* ordered TiPtGe₀.₅Si₀.₅ [P-4m2]: LAK formation energy per atom -0.99 eV atom⁻¹
* NbTa2W3 [P-3m1]: r2SCAN+SOC formation energy per atom -0.06 eV atom⁻¹
* NbCu4 [I4/m]: PET-OMat-S (machine-learned potential) formation energy per atom 0.13 eV atom⁻¹
* InY₃N [Pm-3m]: PET-OMAD-S (machine-learned potential) formation energy per atom -1.13 eV atom⁻¹
* K2ScBiTe4 [P2/m]: PBEsol formation energy per atom -0.92 eV atom⁻¹
* In5Ga2As3Sb4 [R3m]: optB86b-vdW (remark: doubtful: it includes the strain energy of another functional's geometry) formation energy per atom -0.09 eV atom⁻¹
* La2PdIrGa4 [Amm2]: r2SCAN formation energy per atom -0.79 eV atom⁻¹
* Y₄C₂SbAs [P-6m2]: HSE06 (remark: doubtful: it includes the strain energy of another functional's geometry) formation energy per atom -0.84 eV atom⁻¹
* AlWTaTi [F-43m]: LDA formation energy per atom -0.17 eV atom⁻¹
* Ga₂Mg₃O₆ [R3m]: LDA (remark: doubtful: it includes the strain energy of another functional's geometry) formation energy per atom -2.62 eV atom⁻¹
* vacancy-ordered double perovskite caesium hexachloroplumbate(IV): PBEsol formation energy per atom -1.40 eV atom⁻¹
* Ba2CaTaO6 [C2/m]: MACE-MPA-0 (machine-learned potential) formation energy per atom -2.95 eV atom⁻¹